DFT-HSE06 gives Tl2HfO2F2 (space group P-3m1, #164) an energy of formation of -2.3 eV/atom.
DFT-r2SCAN predicts that La2Co3Si3 (space group P4/nmm, #129) has an energy of formation of -0.6 eV/atom.
r2SCAN+rVV10 gives LaSe2 (space group P2_1/c, #14) an energy of formation of -2.0 eV/atom.
DFT-r2SCAN predicts that NaClF2 (space group R-3m, #166) has an energy of formation of -1.7 eV/atom.
r2SCAN+U predicts that double perovskite Ca2CoTeO6 has an energy of formation of -2.3 eV/atom.
r2SCAN+rVV10 predicts that BeSe2O5 (space group C2/c, #15) has an energy of formation of -1.3 eV/atom.
DFT-PBEsol gives CsHSO4 (space group P1, #1) an energy of formation of -1.7 eV/atom. Measurements on CsHSO4 (P21/c) find a formation enthalpy of -274 kcal/mol (298 K).
DFT-r2SCAN predicts that RhCuSi (space group Pnma, #62) has an energy of formation of -0.5 eV/atom.